Formula & System & Functional & Remark & Mean N–cation bond distance, N with 3 cation neighbors, film interior [Å] & Mean Bader charge on N with 3 cation neighbors, film interior [e] \\
\hline
freestanding (110)-oriented rutile TiO$_2$ (P42/mnm) film 4 cation layers thick & 2×1 cell, with 1 × (3 O replaced by 2 N) on each face per 38 Å² cell & r2SCAN+rVV10 & not checked against measurements & 1.91 & -1.34 \\